{"formula": "CdZnS2", "sg": "I-42d", "case": "(110) surface, 4.0 Å film", "xc": "DFT-PBEsol", "surface energy [J/m2]": 0.39}
{"formula": "ThAu₂Si₂", "sg": "I4/mmm, No. 139", "case": "(100) surface, 4.3 Å film", "xc": "hybrid DFT (HSE06)", "calculated band gap [eV]": 0.00}
{"formula": "Sc₂InN₃", "sg": "Pmmm, No. 47", "case": "neutral scandium vacancy (VSc) (site 2 of 3), 48-atom cell", "xc": "DFT (r2SCAN)", "mean outward shift of the defect site's first shell of neighbours [Å]": 0.160, "largest shift of a host atom [Å]": 0.167}
{"formula": "Y₂Pd₂Al", "sg": "P4/mbm, No. 127", "xc": "optB88-vdW", "density of states within about 0.2 eV of the Fermi level [states/eV per atom]": 0.619}
{"formula": "CsSrCaO₆I", "sg": "R3, No. 146", "xc": "DFT (r2SCAN)", "density [g/cm³]": 4.687, "lattice constant a [Å]": 5.936, "lattice constant c [Å]": 16.84, "mean distance from Sr to its 6 nearest neighbours [Å]": 2.557, "mean distance from Ca to its 6 nearest neighbours [Å]": 2.419}
{"formula": "Au2SnBi", "sg": "Pmmn", "xc": "hybrid DFT (HSE06)", "calculated band gap [eV]": 0.00}
{"formula": "MgCN₂ (magnesium carbodiimide)", "sg": "R3̄m, No. 166", "case": "manganese atom occupying a magnesium lattice site (MnMg), 1 in 8", "xc": "PBEsol+SOC", "net spin moment of the cell [μB]": 5.001, "largest spin moment on one atom [μB]": 4.349, "largest orbital moment on one atom, in size [μB]": 0.000}
{"formula": "Li₂CdSb", "case": "(110)-cut slab, about 7 Å thick", "xc": "WC", "calculated band gap [eV]": 0.00}
{"formula": "glaserite K₃NaS₂O₈", "case": "neutral sulfur vacancy (VS), 28-atom cell, from the pure elements", "xc": "SCAN", "remark": "doubtful: it includes the strain energy of another functional's geometry", "formation energy [eV]": 13.73}
{"formula": "NpRu₂Si₂", "sg": "I4/mmm, No. 139", "case": "(100) surface, 8.2 Å film", "xc": "DFT-PBEsol", "mean distance to the nearest neighbour [Å]": 2.473, "distance between the film's outermost nuclei [Å]": 6.279, "shortest distance between two atoms [Å]": 2.316}
{"formula": "Cu₂HgSiSe₄", "sg": "Pmn2₁, No. 31", "case": "thallium atom occupying a mercury lattice site (TlHg), 1 in 4", "xc": "DFT (r2SCAN)", "lattice constant a [Å]": 8.163, "lattice constant b [Å]": 6.787, "lattice constant c [Å]": 6.603, "mean distance from the doped site to its 4 nearest neighbours [Å]": 2.900, "change in volume per atom [%]": 1.488}
{"formula": "In₂GeSTe₂", "sg": "P3m1, No. 156", "xc": "DFT-PBEsol", "density of states within about 0.4 eV of the Fermi level [states/eV per atom]": 0.407}
{"formula": "Y₆C₂N", "sg": "C2/m, No. 12", "case": "(010) surface, 5.3 Å film", "xc": "DFT-PBEsol", "work function [eV]": 2.90}
{"formula": "RhCu₂Al₄", "sg": "Cmmm, No. 65", "case": "neutral copper-on-rhodium antisite defect (CuRh), 42-atom cell", "xc": "DFT (r2SCAN)", "density of states within about 0.4 eV of the Fermi level [states/eV per atom]": 0.209}
{"formula": "Ga₃AlBAs₅", "sg": "Cm, No. 8", "case": "iron atom occupying a gallium lattice site (FeGa) (site 2 of 3), 1 in 15", "xc": "DFT (r2SCAN)", "net spin moment of the cell [μB]": 5, "largest spin moment on one atom [μB]": 3.548}
{"formula": "Ba₂IrPt₃Ge₄", "sg": "P4̄m2, No. 115", "case": "neutral interstitial barium (Baᵢ), 30-atom cell", "xc": "DFT (r2SCAN)", "largest shift of a host atom [Å]": 1.119}